Calculated properties

an adlayer of dmbd on Ru(0001) (1.02 nm² cell, dmbd: 2,3-dimethylbutadiene) was studied in r2SCAN+rVV10//rev-vdW-DF2 (remark: not checked against measurements), where its adsorption energy per adsorbate averaged over the adlayer, 1.0 per square nanometre, negative if bound equals -2.95 eV, its adsorption energy per adsorbate averaged over the adlayer, 2.0 per square nanometre, negative if bound equals -2.68 eV and its adsorption energy per adsorbate averaged over the adlayer, 2.9 per square nanometre, negative if bound equals -2.30 eV.

an adlayer of CH3 on Si-terminated CoSi2(111) (1.12 nm² cell) was studied in optB88-vdW//rev-vdW-DF2 (remark: not checked against measurements; lies above a mixture of thinner and denser layers in rev-vdW-DF2), where its adsorption energy per adsorbate averaged over the adlayer, 3.6 per square nanometre, negative if bound equals -2.34 eV.

the molybdenum (321) surface with adsorbed CO (1.11 nm² of surface per periodic cell) was studied in optB88-vdW//rev-vdW-DF2, where its adsorption energy per adsorbate averaged over the adlayer, 16.2 per square nanometre, negative if bound equals -1.49 eV.

an adlayer of CO on Al-terminated Al3Ti(110) (1.4 nm² cell) was studied in r2SCAN+rVV10//rev-vdW-DF2 (remark: not checked against measurements), where its adsorption energy per adsorbate averaged over the adlayer, 0.7 per square nanometre, negative if bound equals -1.29 eV, its adsorption energy per adsorbate averaged over the adlayer, 2.1 per square nanometre, negative if bound equals -1.22 eV and its adsorption energy per adsorbate averaged over the adlayer, 4.3 per square nanometre, negative if bound equals -1.10 eV.

Within rev-vdW-DF2, an adlayer of CH3 on Al-terminated Al3Ta(110) (1.4 nm² cell) (remark: not checked against measurements; the surface itself rearranges; at best metastable in rev-vdW-DF2) is found to have an adsorption energy per adsorbate averaged over the adlayer, 10.0 per square nanometre, negative if bound of -1.68 eV.

Within optB88-vdW//rev-vdW-DF2, the nickel (111) surface with adsorbed CO (0.85 nm² of surface per periodic cell) (remark: not checked against measurements; a forced packing, past saturation) is found to have an adsorption energy per adsorbate averaged over the adlayer, 15.3 per square nanometre, negative if bound of -1.32 eV.

CH3 on RhAl(110) with mixed Al/Rh termination (1.01 nm² of surface per periodic cell) was studied in RPBE//rev-vdW-DF2 (remark: not checked against measurements; a forced packing, past saturation), where its adsorption energy per adsorbate averaged over the adlayer, 11.9 per square nanometre, negative if bound equals -0.56 eV.

Within rev-vdW-DF2, an adlayer of CH3 on Ir(111) (1.03 nm² cell) (remark: at best metastable in rev-vdW-DF2; a forced packing, past saturation) is found to have an adsorption energy per adsorbate averaged over the adlayer, 13.6 per square nanometre, negative if bound of -0.93 eV.

Within RPBE//rev-vdW-DF2, a layer of surface-bound NO on (131)-oriented C54-TiSi2 with silicon–titanium termination (unit cell with a < b < c) (1.11 nm² of surface per periodic cell) (remark: not checked against measurements; at best metastable in rev-vdW-DF2) is found to have an adsorption energy per adsorbate averaged over the adlayer, 9.0 per square nanometre, negative if bound of -1.59 eV.

Within r2SCAN+rVV10//rev-vdW-DF2, an adlayer of C6H6 on W(110) (1.14 nm² cell) (remark: not checked against measurements) is found to have an adsorption energy per adsorbate averaged over the adlayer, 0.9 per square nanometre, negative if bound of -2.95 eV, an adsorption energy per adsorbate averaged over the adlayer, 1.8 per square nanometre, negative if bound of -2.89 eV, an adsorption energy per adsorbate averaged over the adlayer, 2.6 per square nanometre, negative if bound of -2.46 eV and an adsorption energy per adsorbate averaged over the adlayer, 3.5 per square nanometre, negative if bound of -1.97 eV.

an adlayer of CH3 on Ni-terminated δ-Ni2Si(100) (axes b < a < c) (1.05 nm² cell) was studied in optB88-vdW//rev-vdW-DF2 (remark: not checked against measurements; the surface itself rearranges; at best metastable in rev-vdW-DF2; may be far too high, as forms that rebuild the surface were set aside), where its adsorption energy per adsorbate averaged over the adlayer, 12.4 per square nanometre, negative if bound equals -1.26 eV.

CO on Al3Sc(111) with mixed Al/Sc termination (1.16 nm² of surface per periodic cell) was studied in optB88-vdW//rev-vdW-DF2 (remark: not checked against measurements), where its adsorption energy per adsorbate averaged over the adlayer, 3.4 per square nanometre, negative if bound equals -1.17 eV, its adsorption energy per adsorbate averaged over the adlayer, 5.2 per square nanometre, negative if bound equals -1.09 eV, its adsorption energy per adsorbate averaged over the adlayer, 6.9 per square nanometre, negative if bound equals -1.01 eV, its adsorption energy per adsorbate averaged over the adlayer, 8.6 per square nanometre, negative if bound equals -0.93 eV and its adsorption energy per adsorbate averaged over the adlayer, 10.3 per square nanometre, negative if bound equals -0.88 eV.